First-principles data

Calculations on Sb7GaAs8 (Pm, no. 6) with PET-MAD-S 1.6 (machine-learned potential) yield a formation enthalpy of 0.0 eV/atom.
With PET-OMAD-S (machine-learned potential), we obtain for cubic cadmium telluride a formation enthalpy of -0.4 eV/atom. When CdTe (F-43m) is measured, the formation enthalpy is -100 kJ/mol (zincblende).
Calculations on TiWTaC3 (titanium tungsten tantalum carbide) (P3m1, no. 156) with MS2 (remark: doubtful: it includes the strain energy of another functional's geometry) yield a formation enthalpy of -0.5 eV/atom.
With GGA-PBEsol, we obtain for ScFeAl2O6 (P-3m1) (remark: not the ground state) a formation enthalpy of -2.7 eV/atom.
Calculations on lithium niobite (P-6m2, no. 187) with GGA-PBE yield a formation enthalpy of -1.9 eV/atom.
With SevenNet-0 (machine-learned potential), we obtain for HfGe2SiO8 (Pmmm) a formation enthalpy of -2.3 eV/atom.
With PBE+D3(BJ), we obtain for Ti3MoS8 (titanium molybdenum sulfide) (P-6m2, no. 187) a formation enthalpy of -1.2 eV/atom.
With r²SCAN, we obtain for ordered PbS0.5Se0.5 (C2/m, no. 12) a formation enthalpy of -0.7 eV/atom.
Calculations on Ti2FeAlO6 (titanium iron aluminum oxide) (Pmm2, no. 25) with rev-vdW-DF2 yield a formation enthalpy of -2.3 eV/atom.
Calculations on potassium aluminum tetrafluoride (I-4m2, no. 119) with PET-MAD-S 1.6+D3(BJ) (machine-learned potential) yield a formation enthalpy of -3.5 eV/atom.
With PET-OMAD-S (machine-learned potential), we obtain for ordered GeSe0.5S0.5 (Pmc2_1, no. 26) (remark: doubtful: it includes the strain energy of another functional's geometry) a formation enthalpy of -0.3 eV/atom.
With AM05, we obtain for Ni7Ge2Si2 (P3m1) (remark: doubtful: it includes the strain energy of another functional's geometry) a formation enthalpy of -0.4 eV/atom.
With SevenNet-l3i5 (machine-learned potential), we obtain for LiSbTi2S6 (R3, no. 146) a formation enthalpy of -1.0 eV/atom.
With GGA-PBE, we obtain for baddeleyite-type hafnium dioxide (remark: doubtful: it includes the strain energy of another functional's geometry) a formation enthalpy of -3.5 eV/atom. When it is measured, the formation enthalpy is -1144.7 kJ/mol (monoclinic, 298 K).
Calculations on ordered Si0.5Sn0.5 (Fm-3m, no. 225) with r²SCAN (remark: doubtful: it includes the strain energy of another functional's geometry) yield a formation enthalpy of 0.4 eV/atom.
Calculations on Hf2ZrTiO8 (Pmm2) with DFT-LDA yield a formation enthalpy of -3.8 eV/atom.
Calculations on PtNi3Ga4 intermetallic (R3, no. 146) with PW91 yield a formation enthalpy of -0.4 eV/atom.
Calculations on KAgBr2 (P-3m1) with rSCAN (remark: doubtful: it includes the strain energy of another functional's geometry) yield a formation enthalpy of -1.2 eV/atom.
With GGA-PBEsol, we obtain for SbFeCTe (Pmn2_1, no. 31) a formation enthalpy of 0.7 eV/atom.
Calculations on Zr3TaC4 (zirconium tantalum carbide) (R-3m, no. 166) with GGA-PBEsol (remark: doubtful: it includes the strain energy of another functional's geometry) yield a formation enthalpy of -0.9 eV/atom.
Calculations on PtNi3GeSi3 (Pm, no. 6) with GGA-PBE yield a formation enthalpy of -0.5 eV/atom.
Calculations on rock salt aluminium phosphide with GGA-PBEsol yield a formation enthalpy of -0.4 eV/atom. Experiment gives AlP (F-43m) a formation enthalpy of -39.8 kcal/mol, or -0.863 eV/atom (298 K).
Calculations on WVN2 (tungsten vanadium nitride) (Pmm2, no. 25) with PET-OMAD-S (machine-learned potential) yield a formation enthalpy of -0.9 eV/atom.
Calculations on ordered InSe0.5S0.5 (Cm, no. 8) (Cm order with 39% unlike pairs) with PBE+D3(BJ) yield a formation enthalpy of -0.5 eV/atom.